NbRuB₃ [#63] was studied in r2SCAN, where its hydrostatic bulk modulus equals 296 GPa.
Within r2SCAN+rVV10, Ba₂CuAgSb₂ [#187] is found to have a hydrostatic bulk modulus of 46.6 GPa.